{"compound": "SnHCl2⁻ + H dissociation channel of electron attachment to an isolated SnH2Cl2 molecule", "method": "ωB97M-V//ωB97X-D3(BJ)", "remark": "not checked against measurements", "Eth (thermochemical, 0 K) [eV]": -0.21}
{"compound": "Cl⁻ + MoF2Cl⁺ ion-pair channel of gas-phase MoF2Cl2 under electron impact", "method": "CCSD(T)//ωB97X-D3(BJ)", "remark": "not checked against measurements", "Eth (thermochemical, 0 K) [eV]": 8.98}
{"compound": "gas-phase ion-pair formation e⁻ + B(allyl)Me2 → B(allyl)Me⁺ + CH3⁻ + e⁻", "method": "CCSD(T)//ωB97X-D3(BJ)", "remark": "not checked against measurements", "Eth (thermochemical, 0 K) [eV]": 10.40}
{"compound": "gas-phase ion-pair formation e⁻ + In(allyl)Me2 → In(allyl)Me⁺ + CH3⁻ + e⁻", "method": "CCSD(T)//ωB97X-D3(BJ)", "remark": "not checked against measurements", "Eth (thermochemical, 0 K) [eV]": 8.51}